First-principles data

PBEsol run on cubic CsPbBr₃ (space group Pm3̄m, #221), uniaxially strained by +1.6% along [111], zero transverse strain finished: calculated direct band gap = 1.470 eV
PBE run on CdInAlO4 (space group Imma), +3.38% shear strain between [001] and [100] finished: calculated direct band gap = 1.402 eV
PBEsol run on tetragonal KNbO₃ finished: calculated direct band gap = 2.435 eV
PBE0 run on monoclinic TiSi₃O₈ (space group C2/m, #12) finished: calculated direct band gap = 4.365 eV
GFN1-xTB (tight binding) run on WMoSe4, sheet, +2% biaxial strain in its plane finished: calculated direct band gap = 1.401 eV
WC run on ilmenite-type MnGeO₃, under 20 GPa pressure finished: calculated direct band gap = 1.400 eV
HSE06@PBE run on InGaSSe, sheet, biaxially strained in plane by +1% finished: calculated direct band gap = 2.159 eV
GFN1-xTB (tight binding) run on rhombohedral ZrSi₅C₆ (space group R3, #146) finished: calculated direct band gap = 1.400 eV
PBE run on monoclinic CdCuF₃ (space group P2/m, #10) finished: calculated direct band gap = 1.196 eV
GW (G₀W₀@PBE) run on zinc-blende HfC (space group F-43m) (remark: doubtful: the step to a band edge, which was taken from another method's bands, may not hold here) finished: calculated direct band gap = 0.496 eV
PBE run on CaBr₂, sheet finished: calculated direct band gap = 5.275 eV
PBE run on YZn3PAs2 (space group P-6m2) finished: calculated direct band gap = 0.841 eV